Computed values

r²SCAN+rVV10 run on clean Ru(0001), band of the symmetric Mo-Cl stretch of Cl bonded to Mo and Ru (one mode per cell) at the reacting site after the step MoCl3* → MoCl2* + Cl* (earlier: MoCl5 dissociates at its bond to Cl, then the fragment gives Cl to the face), computational cell 1.0 nm² in area (remark: such values missed their lab check in r2SCAN+rVV10; other bonds also changed, which the equation doesn't show; the product may have lower forms) finished: harmonic vibrational frequency = 302 cm^-1
rev-vdW-DF2 run on (0001)-oriented α-Al₂O₃ with a hydroxylated surface (15.3 bridging OH sites/nm²), band of the C-O stretch of CO bonded to Ru (the lower in wavenumber of 2 such; one mode per cell) at the reacting site after the step Ru(chd)(CO)3 → Ru(chd)(CO)2* + CO (chd = 1,3-cyclohexadiene), computational cell 1.4 nm² in area (remark: such values missed their lab check in r2SCAN+rVV10; the product may have lower forms) finished: harmonic vibrational frequency = 1910 cm^-1
HSE06 at r²SCAN's lattice run on zincblende zinc sulfide, Hᵢ center, charge +1, C3v symmetry, local vibrational mode: the highest of 4 found about its light atoms, mainly a stretch of S-H finished: ω_harm (64-site cell, 1 k-point) = 2744 cm^-1
HSE06 at r²SCAN's lattice run on monoclinic zirconia, C_{O}–Y_{Zr} complex, charge +2, at a 3-fold site of O, C1 symmetry, local vibrational mode: the highest of 2, mainly a stretch of O-C (remark: its lab check passed, but had no case like this) finished: harmonic frequency = 1125 cm^-1
GGA-PBEsol run on SiO₂(101) (α-cristobalite, 4.9 single silanols/nm²), band of the rock of CH3 bonded to Si (the 2nd highest in wavenumber of 3 such; one mode per cell) at the reacting site after the step O-H* + SiMe3(OEt) → O-SiMe2(OEt)* + CH4, computational cell 1.6 nm² in area (remark: such values missed their lab check in r2SCAN+rVV10; the product may have lower forms) finished: harmonic vibrational frequency = 702 cm^-1
rev-vdW-DF2 run on amorphous Si₃N₄ with 4.3 NH₂/nm² and 4.3 NH/nm², band of the rock of NH2 bonded to Si (the higher in wavenumber of 2 such; one mode per cell) at the reacting site after the step N-H* + Hf(NMe2)4 → N-Hf(NMe2)3* + HNMe2, computational cell 1.2 nm² in area (remark: such values missed their lab check in r2SCAN+rVV10; one small patch, and a learned potential made the glass; the product may have lower forms) finished: harmonic vibrational frequency = 892 cm^-1
GGA-PBEsol run on AlN(0001), with OH on three in four of the top Al atoms and H2O on the rest, band of the Al-O stretch of OH bonded to Al (mixed with the bend of OH bonded to Al; motion of the slab's own bonds; the higher in wavenumber of 2 such; 2 modes per cell), 1.0 nm² cell (remark: the slab has an unscreened polarization field) finished: intensity-weighted mean harmonic frequency = 774 cm^-1
rev-vdW-DF2 run on Si(100)-(2×1):H,OH (one of each per dimer, OH at the same end of every dimer in a row), band of the bend of OH bonded to Si (one mode per cell) at the reacting site after the step O-H* + Hf(NEtMe)4 → O-Hf(NEtMe)3* + HNEtMe, computational cell 1.2 nm² in area (remark: the product may have lower forms) finished: harmonic vibrational frequency = 1059 cm^-1
r²SCAN+rVV10 run on hydroxylated monoclinic HfO₂(1̄11) with terminal and bridging OH densities of 2.3 and 2.3 nm⁻² respectively, band of the bend of OH bonded to Hf (one mode per cell) at the reacting site before the step OH* + MeSO3H → O3SMe* + H2O, computational cell 1.3 nm² in area (remark: such values missed their lab check in r2SCAN+rVV10) finished: harmonic vibrational frequency = 689 cm^-1
PBEsol at r²SCAN's lattice run on wurtzite ZnO [P63mc], Li on Zn's site, charge -1, C3v symmetry, local vibrational mode: the 2nd highest of 2, in a phonon gap (remark: its lab check passed, but had no case like this) finished: harmonic frequency = 336 cm^-1
GGA-PBEsol run on hydroxylated hexagonal La₂O₃(0001) at a coverage of 10.0 OH per nm², band of the O-H stretch of OH bonded to two La (one mode per cell) at the reacting site after the step O-H* + HfCl4 → O-HfCl3* + HCl, computational cell 1.2 nm² in area (remark: such values missed their lab check in r2SCAN+rVV10; one of several forms of this termination; the product may have lower forms) finished: harmonic vibrational frequency = 3720 cm^-1
r²SCAN run on zincblende indium phosphide [F4̄3m, #216], Si_{In}–V_{In} complex, charge -1, C1 symmetry, local vibrational mode: the 6th highest of 7, in a phonon gap (remark: its lab check passed, but had no case like this; a nearby empty level may soften the modes too much) finished: harmonic frequency = 209 cm^-1, harmonic LVM frequency ω with ³⁰Si instead of ²⁸Si as the defect Si atom = 207 cm^-1
GGA-PBEsol run on clean Ir(111), band of the bend of CH bonded to two C and Ir (mixed with the C-C stretch of CH bonded to two C and Ir; bend of CH bonded to two C and Pt; the 4th highest in wavenumber of 6 such; one mode per cell) at the reacting site after the step Pt(MeCp)Me3 → Pt(MeCp)Me2* + Me*, computational cell 1.0 nm² in area (remark: such values missed their lab check in r2SCAN+rVV10; other bonds also changed, which the equation doesn't show; the product may have lower forms) finished: harmonic vibrational frequency = 921 cm^-1
HSE06 at r²SCAN's lattice run on cubic scandium oxide, F_{O}–Hᵢ complex, charge 0, C1 symmetry, local vibrational mode: the 2nd highest of 3 finished: ω_harm (80-site cell, 1 k-point) = 1299 cm^-1
rev-vdW-DF2 run on otherwise H-terminated Ge(110), band of the Ge-H stretch of GeH bonded to three Ge (2 modes per cell) beside the reacting site before the step B2H6(g) → BH3* + BH3(g) (at two bonded surface atoms (bare Ge and bare Ge)), computational cell 1.4 nm² in area finished: intensity-weighted mean harmonic frequency = 1935 cm^-1
r²SCAN run on wurtzite gallium nitride, B_{Ga}–Nᵢ complex, charge -1, Cs symmetry, local vibrational mode: the 7th highest of 10, mostly of atoms other than the defect's B and N, in a phonon gap (remark: its lab check passed, but had no case like this) finished: harmonic frequency = 494 cm^-1, ω_harm (defect B: ¹¹B → ¹⁰B) = 497 cm^-1, harmonic LVM frequency (defect nitrogen as ¹⁵N instead of ¹⁴N) = 493 cm^-1
PBEsol at r²SCAN's lattice run on 3C-SiC [F-43m], B on Si's site next to interstitial H, 3C polytype, charge 0, C3v symmetry, local vibrational mode: the highest of 2, mainly a stretch of C-H finished: harmonic frequency = 3015 cm^-1
RPBE at r²SCAN's lattice run on cubic boron arsenide, Si_{B}–Hᵢ complex, charge 0, C3v symmetry, local vibrational mode: the highest of 4, mainly a stretch of Si-H finished: ω_harm (64-site cell, 1 k-point) = 1807 cm^-1
r²SCAN run on β-Ga2O3 [C2/m], Be on Ga's site next to Ti on Ga's site, charge 0, at a 4-fold site of Ga and a 6-fold site of Ga, C1 symmetry, local vibrational mode: the only one (remark: its lab check passed, but had no case like this; may lie within the host's longitudinal optical band) finished: harmonic frequency = 819 cm^-1
GGA-PBEsol run on a-InGaZnO₄ (6.9 OH/nm²), band of the scissor of SiH2 bonded to two O (mixed with the bend of OH bonded to Ga and In; one mode per cell) at the reacting site after the step O-SiH2(NEt2)* + H2O → O-SiH2(OH)* + HNEt2 (earlier: SiH2(NEt2)2 binds at O-H and loses NEt2 as HNEt2), computational cell 1.2 nm² in area (remark: such values missed their lab check in r2SCAN+rVV10; one small patch, and a learned potential made the glass; the product may have lower forms) finished: harmonic vibrational frequency = 987 cm^-1
RPBE run on molybdenite (molybdenum disulfide) [P6₃/mmc, #194], O_{S} center, 2H polytype, at the measured lattice, charge 0, C3v symmetry, local vibrational mode: the highest of 3 finished: harmonic frequency = 533 cm^-1
HSE run on 2H-tungsten diselenide, O_{Se}–Ta_{W} complex, 2H polytype, at the measured lattice, charge -1, Cs symmetry, local vibrational mode: the highest of 4 finished: harmonic frequency = 531 cm^-1
GGA-PBEsol run on bare Mo(110), band of the rock of CH3 bonded to Mo and Si (the 3rd highest in wavenumber of 3 such; one mode per cell) at the reacting site after the step SiMe3(NMe2) → SiMe3* + NMe2*, 1.1 nm² cell (remark: such values missed their lab check in r2SCAN+rVV10; the product may have lower forms) finished: harmonic vibrational frequency = 674 cm^-1
HSE06 at r²SCAN's lattice run on CaF2 [Fm-3m], O on F's site next to O on F's site, charge 0, D2h symmetry, local vibrational mode: the 2nd highest of 3 finished: harmonic frequency = 513 cm^-1
r²SCAN+rVV10 run on H-passivated Si₀.₅Ge₀.₅(100)-2×1 surface with one H atom per dimer atom, band of the C-H stretch of CH2 bonded to C and N (mixed with the symmetric C-H stretch of CH3 bonded to N; the lower in wavenumber of 2 such; 3 modes per cell) at the reacting site after the step Si-H* + Hf(NEtMe)4 → Si-Hf(NEtMe)3* + HNEtMe, computational cell 1.2 nm² in area (remark: one random arrangement of the alloy; the product may have lower forms) finished: intensity-weighted mean harmonic frequency = 2946 cm^-1, Morse-corrected vibrational frequency = 2813 cm^-1, harmonic wavenumber with deuterium substituted for hydrogen = 2138 cm^-1